Simulation summary

We ran r2SCAN+rVV10 on the coincidence interface of CoAl(110) with Si-terminated 3C-SiC(111) (commensurate 8:11 interface supercell, rotated 12.4°, SiC strained 3.1%/-3.3%) (remark: not checked against measurements; an idealized interface; the interface was relaxed in a higher electronic state; its electronic or magnetic state is unsure) and found that its work of cleaving inside the CoAl, leaving its interfacial layer attached is 4.40 J/m².